{"formula": "AgCu₂Y₅", "sg": "I4/mcm", "xc": "r2SCAN", "closest Cu–Cu contact distance [Å]": 2.80, "nearest-neighbour Y–Cu distance [Å]": 2.90, "nearest-neighbour Y–Ag distance [Å]": 3.20}
{"formula": "Cu4Ag", "sg": "Pmmn", "xc": "r2SCAN", "3d orbital population per Cu atom (occupied states)": 9.8, "normalized first moment of the occupied Cu 3d projected density of states about E_F [eV]": -2.94, "4d orbital population per Ag atom (occupied states)": 9.9, "normalized first moment of the occupied Ag 4d projected density of states about E_F [eV]": -5.01}
{"formula": "Li3CrU2S6", "sg": "P-1", "xc": "r2SCAN", "ΔE_f [eV atom⁻¹]": -1.56}
{"formula": "Ca2GeS4", "sg": "Fddd", "xc": "r2SCAN+rVV10", "ΔE_f [eV atom⁻¹]": -1.56}
{"formula": "At₂CdO₂Pb₂", "sg": "C2/m", "xc": "r2SCAN+rVV10 shifted to the HSE06 gap", "refractive index extrapolated to infinite wavelength": 2.56, "high-frequency dielectric constant ε_∞": 6.54, "589 nm refractive index": 2.77, "birefringence Δn at long wavelengths": 0.191, "Δn(589 nm)": 0.273, "E_onset (direct absorption, α = 1/μm) [eV]": 2.90}
{"formula": "LaRbSSe", "sg": "R3m", "xc": "HSE06", "theoretical band gap [eV]": 3.15}
{"formula": "Br₅Ca₂Na", "sg": "Cmcm", "xc": "r2SCAN+rVV10", "electron effective mass m_e* along the a direction [mₑ]": 0.37, "electron effective mass along [001] [mₑ]": 0.41, "electron effective mass along [010] [mₑ]": 0.41}
{"formula": "S₃SeSnZr", "sg": "Pmn2₁", "xc": "r2SCAN+rVV10", "in-plane effective electron mass m*_e,∥ [mₑ]": 0.36, "density-of-states mass of conduction electrons [mₑ]": 1.3, "N_C (300 K) [cm^-3]": 3.7e+19, "CB1–CB2 separation [eV]": 0.00, "effective hole mass [mₑ]": 1.2, "in-plane hole mass [mₑ]": 3.7}
{"formula": "AgInS₂", "sg": "R3̄m", "xc": "r2SCAN", "B_0 [GPa]": 76, "observed": "AgInS2 (chalcopyrite, I-42d): bulk modulus 54.1 GPa"}
{"formula": "AgMg₆Pt₂", "sg": "P3̄m1", "xc": "r2SCAN", "avg. Bader charge (Mg) [e]": 1.50, "avg. Bader charge (Pt) [e]": -3.83, "avg. Bader charge (Ag) [e]": -1.35}
{"formula": "InMnPd₆", "sg": "P4/mmm", "xc": "r2SCAN", "magnetization [T]": 0.44, "P(E_F) [%]": -17}
{"formula": "InMg₆Zn₅", "sg": "P2/m", "xc": "r2SCAN", "electronic density of states at the Fermi level N(E_F) [per eV per atom]": 0.32}